We ran TASK on an O vacancy with 2 N in place of 2 O beside it near the interface of amorphous SiO2 on amorphous InGaZnO4 (model 2) (2.3 Å into the amorphous InGaZnO4 from interface 1) (remark: one site in one model; a metastable level in HSE06; the glass itself may hold the carrier; the defect moves or rebonds away from this site; includes a wider rearrangement of the stack; the same calculation in HSE06 missed its lab check) and found that its Fermi level above the amorphous InGaZnO₄ VBM at which charge states +1 and 0 have equal formation energy is 0.37 eV.

We ran DFT (r2SCAN) on an O vacancy with added NH near the interface of amorphous Al₂O₃ on amorphous InGaZnO₄ (depth in a-Al₂O₃ = 0.4 Å, relative to interface 2) (remark: one site in one model; a metastable level in HSE06; the passivant doesn't stay bonded at the defect; the same calculation in HSE06 missed its lab check) and found that its Fermi level above the amorphous InGaZnO₄ VBM at which charge states +1 and 0 have equal formation energy is 0.51 eV.